First-principles data

orthorhombic VGaSn (Pnma) / DFT-r2SCAN / Bader volume averaged over V sites: 12.6 Å3 / Bader volume averaged over Ga sites: 18.0 Å3 / Bader volume averaged over Sn sites: 26.5 Å3
orthorhombic Ba3Al11 (Immm) / DFT-r2SCAN / Bader volume averaged over Ba sites: 25.8 Å3 / Bader volume averaged over Al sites: 23.0 Å3
monoclinic La3Ga2Al4 (C2/m) / DFT-r2SCAN / Bader volume averaged over La sites: 24.9 Å3 / Bader volume averaged over Ga sites: 32.0 Å3 / Bader volume averaged over Al sites: 21.7 Å3
monoclinic BaSr2Sn3O9 (C2) / DFT-r2SCAN / Bader volume averaged over Ba sites: 21.1 Å3 / Bader volume averaged over Sr sites: 16.4 Å3 / Bader volume averaged over Sn sites: 9.5 Å3 / Bader volume averaged over O sites: 13.4 Å3
monoclinic TlHgAuTe2 (P2/c) / r2SCAN+rVV10 / Bader volume averaged over Tl sites: 28.6 Å3 / Bader volume averaged over Hg sites: 28.6 Å3 / Bader volume averaged over Au sites: 29.2 Å3 / Bader volume averaged over Te sites: 35.3 Å3
monoclinic C4H9N7 (P21/m) / r2SCAN+rVV10 / Bader volume averaged over C sites: 8.8 Å3 / Bader volume averaged over H sites: 4.4 Å3 / Bader volume averaged over N sites: 14.0 Å3
RbPaOSe2 (P21/m) / r2SCAN+rVV10 / Bader volume averaged over Rb sites: 28.3 Å3 / Bader volume averaged over Pa sites: 19.8 Å3 / Bader volume averaged over O sites: 19.0 Å3 / Bader volume averaged over Se sites: 39.7 Å3
orthorhombic K2Fe(SO4)F3 (Pbcn) / r2SCAN+U / Bader volume averaged over K sites: 20.2 Å3 / Bader volume averaged over Fe sites: 7.3 Å3 / Bader volume averaged over S sites: 3.5 Å3 / Bader volume averaged over O sites: 16.7 Å3 / Bader volume averaged over F sites: 15.5 Å3
rhombohedral SrAu4In2Al (R-3m) / DFT-r2SCAN / Bader volume averaged over Sr sites: 20.0 Å3 / Bader volume averaged over Au sites: 26.8 Å3 / Bader volume averaged over In sites: 20.8 Å3 / Bader volume averaged over Al sites: 7.6 Å3
orthorhombic Fe5RuIr6 (Immm) / DFT-r2SCAN / Bader volume averaged over Fe sites: 9.5 Å3 / Bader volume averaged over Ru sites: 13.2 Å3 / Bader volume averaged over Ir sites: 16.8 Å3
γ-CuTi-type ZrAg / DFT-r2SCAN / Bader volume averaged over Zr sites: 19.0 Å3 / Bader volume averaged over Ag sites: 21.0 Å3
rhombohedral Tl3PaPu3S8 (R-3m) / r2SCAN+rVV10 / Bader volume averaged over Tl sites: 31.5 Å3 / Bader volume averaged over Pa sites: 19.8 Å3 / Bader volume averaged over Pu sites: 20.8 Å3 / Bader volume averaged over S sites: 30.3 Å3
triclinic C13H8AgF3N2O3S2 (P-1) / r2SCAN+rVV10 / Bader volume averaged over F sites: 15.1 Å3
Ca2Pd6Sb3 (P-62m) / DFT-r2SCAN / Bader volume averaged over Ca sites: 14.2 Å3 / Bader volume averaged over Pd sites: 21.2 Å3 / Bader volume averaged over Sb sites: 24.9 Å3
trigonal Li2ThBr6 (P-31m) / r2SCAN+rVV10 / Bader volume averaged over Li sites: 3.9 Å3 / Bader volume averaged over Th sites: 21.0 Å3 / Bader volume averaged over Br sites: 38.8 Å3
C8H17N3O4 (P21) / r2SCAN+rVV10 / Bader volume averaged over C sites: 7.0 Å3 / Bader volume averaged over H sites: 5.4 Å3 / Bader volume averaged over O sites: 16.0 Å3 / Bader volume averaged over N sites: 13.8 Å3